At the PBE0-D3(BJ)/SMD//B3LYP-D4 level, the cleavage of the In–As bond by HF in water for the In(OH)2(H2O)-AsH2 cluster model of InAs (6 further explicit waters, etchant at 1 mol/L, a path on which the metal first binds the new group) (remark: this method missed its lab check; includes the metal's uptake of water; the metal may hold too few waters) shows a Gibbs free energy change from the separated reactants to the product complex at 25 °C of 12.8 kJ/mol.
At the LC-ωPBE-D3(BJ)/SMD//B3LYP-D4 level, Si-Si bond cleavage in Si(OH)3-SiH2SiH3 (a cluster model of silicon) by HF in aqueous solution (3 further explicit waters, etchant at 1 mol/L, associative path) (remark: this method missed its lab check) shows a Gibbs free energy change from the separated reactants to the product complex at 25 °C of -92.9 kJ/mol.
According to ωB97M-V/SMD//B3LYP-D4, Sc–O bond cleavage in ScF2(H2O)-OSc(OH)2(H2O) (a cluster model of Sc2O3) by F⁻ in aqueous solution (3 further explicit waters, etchant at 1 mol/L, a path on which the metal first binds the new group) (remark: this method missed its lab check; includes the metal's uptake of water; the metal may hold too few waters; forms with a further bridge, which can be much lower, were left out) has a Gibbs free energy change from the separated reactants to the product complex at 25 °C of -74.7 kJ/mol.
At the r²SCAN-D4/SMD//B3LYP-D4 level, the aqueous cleavage of the Si-O bond of Si(OPO(OH)2)(OSiH3)2-OSiH3 (a cluster model of SiO2) by water (helped by H3PO4) (3 further explicit waters, etchant at 1 mol/L, associative path) (remark: this method missed its lab check) shows a Gibbs free energy change from the separated reactants to the product complex at 25 °C of -1.7 kJ/mol.
According to r²SCAN-D4/SMD//B3LYP-D4, H3O⁺-mediated Al–As bond hydrolysis in AlCl2(H2O)–AsH2 (AlAs cluster model) in aqueous solution (3 further explicit waters, etchant at 1 mol/L, hydrolysis) (remark: this method missed its lab check; includes the metal's uptake of water; the metal may hold too few waters) has a Gibbs free energy change from the separated reactants to the product complex at 25 °C of -84.3 kJ/mol.
At the r²SCAN-D4/SMD//B3LYP-D4 level, the rupture of the Al–O linkage of Al(OH)2(H2O)–OSi(OH)3 (a molecular model of aluminum silicate) on reaction with HF in water (3 further explicit waters, etchant at 1 mol/L, a path on which the metal first binds the new group) (remark: this method missed its lab check; includes the metal's uptake of water; the metal may hold too few waters; forms with a further bridge, which can be much lower, were left out) shows a Gibbs free energy change from the separated reactants to the product complex at 25 °C of -43.2 kJ/mol.
At the PBE0-D3(BJ)/SMD//B3LYP-D4 level, the breaking of the Ta-O bond in a cluster model of Ta2O5, TaO(OH)2-OTaO(OH)2, on reaction with H2PO4⁻ in the aqueous phase (3 further explicit waters, etchant at 1 mol/L, a path on which the metal first binds the new group) (remark: this method missed its lab check; includes the metal's uptake of water; the metal may hold too few waters; forms with a further bridge, which can be much lower, were left out) shows a Gibbs free energy change from the separated reactants to the product complex at 25 °C of -65.2 kJ/mol.
At the ωB97M-V/C-PCM//B3LYP-D4 level, the Si(OH)3-NHSi(OH)3 + N(CH3)4⁺/OH⁻ reaction in water (Si–N cleavage, silicon nitride cluster model) (3 further explicit waters, etchant at 1 mol/L, its parts already together, associative path) (remark: this method missed its lab check) shows a Gibbs free energy change from the separated reactants to the product complex at 25 °C of -75.3 kJ/mol.
At the PBE0-D3(BJ)/SMD//B3LYP-D4 level, the cleavage of the Si–O bond by H3PO4 in water for the Si(OH)F2-OSiH3 cluster model of SiO2 (no further explicit waters, etchant at 1 mol/L, associative path) (remark: this method missed its lab check) shows a Gibbs free energy change from the separated reactants to the product complex at 25 °C of 31.7 kJ/mol.
At the ωB97M-V/C-PCM//B3LYP-D4 level, the aqueous cleavage of the Zr-O bond of Zr(OSiH3)2(OH)-OSiH3 (a cluster model of a silicate of Zr) by F⁻ (3 further explicit waters, etchant at 1 mol/L, a path on which the metal first binds the new group) (remark: this method missed its lab check; includes the metal's uptake of water; the metal may hold too few waters; forms with a further bridge, which can be much lower, were left out) shows a Gibbs free energy change from the separated reactants to the product complex at 25 °C of -61.5 kJ/mol.
At the LC-ωPBE-D3(BJ)/SMD//B3LYP-D4 level, the aqueous cleavage of the Si-Sb bond of Si(OH)3-SbH2 (a cluster model of antimony-doped silicon) by HF (3 further explicit waters, etchant at 1 mol/L, associative path) (remark: this method missed its lab check) shows a Gibbs free energy change from the separated reactants to the product complex at 25 °C of -83.9 kJ/mol.
At the ωB97M-V/SMD//B3LYP-D4 level, the aqueous cleavage of the In-Sb bond of In(OH)2(H2O)-SbH2 (a cluster model of InSb) by H3PO4 (3 further explicit waters, etchant at 1 mol/L, a path on which the metal first binds the new group) (remark: this method missed its lab check; includes the metal's uptake of water; the metal may hold too few waters) shows a Gibbs free energy change from the separated reactants to the product complex at 25 °C of -11.4 kJ/mol.
According to LC-ωPBE-D3(BJ)/SMD//B3LYP-D4, the aqueous cleavage of the Si-Ge bond of SiH(OH)2-GeH3 (a cluster model of SiGe) by F⁻ with NH4⁺ (3 further explicit waters, etchant at 1 mol/L, its parts already together, associative path) (remark: this method missed its lab check) has a Gibbs free energy change from the separated reactants to the product complex at 25 °C of -68.4 kJ/mol.
At the LC-ωPBE-D3(BJ)/SMD//B3LYP-D4 level, silicon–oxygen bond rupture in a cluster model of P2O5–SiO2 glass, Si(OH)3-OPO(OH)2, on reaction with H3PO4 in aqueous media (3 further explicit waters, etchant at 1 mol/L, associative path) (remark: this method missed its lab check) shows a Gibbs free energy change from the separated reactants to the product complex at 25 °C of -17.2 kJ/mol.
At the LC-ωPBE-D3(BJ)/SMD//B3LYP-D4 level, the cleavage of the In–As bond by HCl in water for the InCl2(H2O)-AsH2 cluster model of InAs (3 further explicit waters, etchant at 1 mol/L, its parts already together, a path on which the metal first binds the new group) (remark: this method missed its lab check; includes the metal's uptake of water; the metal may hold too few waters) shows a Gibbs free energy change from the separated reactants to the product complex at 25 °C of -20.0 kJ/mol.
According to LC-ωPBE-D3(BJ)/SMD//B3LYP-D4, the aqueous cleavage of the Si-N bond of SiF2-NH in the ring SiF2NH(SiH2NH) (a cluster model of silicon nitride) by water (3 further explicit waters, in pure water, associative path) (remark: this method missed its lab check) has a Gibbs free energy change from the separated reactants to the product complex at 25 °C of -120.8 kJ/mol.
At the r²SCAN-D4/SMD//B3LYP-D4 level, the aqueous cleavage of the Si-O bond of Si(CH(CH3)2)(OH)2-OSiH3 (a cluster model of a low-k film or a silane's monolayer) by water (helped by H3PO4) (3 further explicit waters, etchant at 1 mol/L, associative path) (remark: this method missed its lab check) shows a Gibbs free energy change from the separated reactants to the product complex at 25 °C of 28.0 kJ/mol.
According to ωB97M-V/C-PCM//B3LYP-D4, hydrolytic Si–O bond cleavage in the titanium silicate cluster SiF3-OTi(OH)3 with aqueous H3O⁺ as the acid (3 further explicit waters, etchant at 1 mol/L, associative path) (remark: this method missed its lab check; includes the metal's uptake of water; the metal may hold too few waters; forms with a further bridge, which can be much lower, were left out) has a Gibbs free energy change from the separated reactants to the product complex at 25 °C of 18.0 kJ/mol.
At the r²SCAN-D4/SMD//B3LYP-D4 level, the aqueous cleavage of the Si-Si bond of Si(NH2)3-SiH3 (a cluster model of silicon-rich nitride) by OH⁻ (3 further explicit waters, etchant at 1 mol/L, associative path) (remark: this method missed its lab check) shows a Gibbs free energy change from the separated reactants to the product complex at 25 °C of -96.5 kJ/mol.
At the ωB97M-V/SMD//B3LYP-D4 level, H3O⁺-mediated Si–O bond hydrolysis in Si(OH)F2–OSiH3 (SiO2 cluster model) in aqueous solution (4 further explicit waters, etchant at 1 mol/L, associative path) (remark: this method missed its lab check; probably too high, as the hydronium must stay beside the bond) shows a Gibbs free energy change from the separated reactants to the product complex at 25 °C of 41.2 kJ/mol.
At the LC-ωPBE-D3(BJ)/SMD//B3LYP-D4 level, the aqueous-phase oxidation of Si(OH)3-Ge(SiH3)3 (a cluster representing SiGe) at the Si-Ge bond by the HO2⁻ ion (3 further explicit waters, etchant at 1 mol/L, multistep oxidation) (remark: this method missed its lab check) shows a Gibbs free energy change from the separated reactants to the product complex at 25 °C of -441.5 kJ/mol.
According to ωB97M-V/SMD//B3LYP-D4, the breaking of the Sn-O bond in a cluster model of SnO2, SnF3-OSn(OH)3, on reaction with HF2⁻ in the aqueous phase (3 further explicit waters, etchant at 1 mol/L, a path on which the metal first binds the new group) (remark: this method missed its lab check; includes the metal's uptake of water; the metal may hold too few waters; forms with a further bridge, which can be much lower, were left out) has a Gibbs free energy change from the separated reactants to the product complex at 25 °C of -207.3 kJ/mol.
According to LC-ωPBE-D3(BJ)/SMD//B3LYP-D4, aqueous-phase Ga–O bond scission by HF + H3O⁺ in the Ga2O3 model cluster GaF2(H2O)-OGa(OH)2(H2O) (3 further explicit waters, etchant at 1 mol/L, its parts already together, a path on which the metal first binds the new group) (remark: this method missed its lab check; includes the metal's uptake of water; the metal may hold too few waters; forms with a further bridge, which can be much lower, were left out) has a Gibbs free energy change from the separated reactants to the product complex at 25 °C of -45.4 kJ/mol.
According to DLPNO-CCSD(T)/CBS//B3LYP-D4 plus ωB97M-V/SMD solvation, the aqueous Si-Si bond oxidation reaction SiF3-SiH2F + H2O2 (cluster model of silicon) (3 further explicit waters, etchant at 1 mol/L, multistep oxidation) (remark: this method missed its lab check) has a Gibbs free energy change from the separated reactants to the product complex at 25 °C of -566.6 kJ/mol.
At the PBE0-D3(BJ)/SMD//B3LYP-D4 level, the Ge–Ge bond-breaking reaction of N(CH3)4⁺/OH⁻ with Ge(OH)3-GeH3, a cluster model for germanium, in water (3 further explicit waters, etchant at 1 mol/L, its parts already together, associative path) (remark: this method missed its lab check) shows a Gibbs free energy change from the separated reactants to the product complex at 25 °C of 2.5 kJ/mol.
At the ωB97M-V/C-PCM//B3LYP-D4 level, the cleavage of the Si-H bond of SiH2(CH3)-H (a cluster model of hydrogen-rich SiC or SiCO) by OH⁻ in aqueous solution (3 further explicit waters, etchant at 1 mol/L, associative path) (remark: this method missed its lab check) shows a Gibbs free energy change from the separated reactants to the product complex at 25 °C of -75.3 kJ/mol.
According to ωB97M-V/C-PCM//B3LYP-D4, the cleavage of the Si–Ge bond by HF in water for the Si(OH)3-Ge(SiH3)3 cluster model of SiGe (3 further explicit waters, etchant at 1 mol/L, associative path) (remark: this method missed its lab check) has a Gibbs free energy change from the separated reactants to the product complex at 25 °C of -80.1 kJ/mol.
At the ωB97M-V/SMD//B3LYP-D4 level, Si–Ge bond cleavage in Si(OH)3-Ge(SiH3)3 (a cluster model of SiGe) by F⁻ in aqueous solution (3 further explicit waters, etchant at 1 mol/L, associative path) (remark: this method missed its lab check) shows a Gibbs free energy change from the separated reactants to the product complex at 25 °C of -54.3 kJ/mol.
According to PBE0-D3(BJ)/SMD//B3LYP-D4, the aqueous reaction Si(NHSiH3)2(NH2)-NHSiH3 + H3PO4 + H3O⁺ (Si–N cleavage, silicon nitride cluster model) (3 further explicit waters, etchant at 1 mol/L, its parts already together, associative path) (remark: this method missed its lab check) has a Gibbs free energy change from the separated reactants to the product complex at 25 °C of -81.4 kJ/mol.
According to ωB97M-V/C-PCM//B3LYP-D4, the aqueous cleavage of the Si-O bond of SiF3-OSiH3 (a cluster model of SiO2) by HF (2 further explicit waters, etchant at 1 mol/L, associative path) (remark: this method missed its lab check) has a Gibbs free energy change from the separated reactants to the product complex at 25 °C of 22.4 kJ/mol.
According to LC-ωPBE-D3(BJ)/SMD//B3LYP-D4, the aqueous cleavage of the Si-O bond of Si(C(CH3)3)(OH)2-OSiH3 (a cluster model of a low-k film or a silane's monolayer) by H3PO4 (3 further explicit waters, etchant at 1 mol/L, associative path) (remark: this method missed its lab check) has a Gibbs free energy change from the separated reactants to the product complex at 25 °C of 25.7 kJ/mol.
According to ωB97M-V/SMD//B3LYP-D4, the breaking of the Si-O bond in a cluster model of SiO2, Si(OH)2F-OSiH3, on reaction with OH⁻ in the aqueous phase (6 further explicit waters, etchant at 1 mol/L, associative path) (remark: this method missed its lab check) has a Gibbs free energy change from the separated reactants to the product complex at 25 °C of -22.8 kJ/mol.